First-principles data

Calculations on HfAl [Cmcm] (0.2 at.% excess Hf) with PBEsol + dilute-defect thermodynamics (remark: the same calculation in r2SCAN missed its lab check on diffusion in compounds) yield an apparent activation energy for b-axis diffusion at 300 °C, Al interstitial mechanism, formation plus migration of 5.14 eV.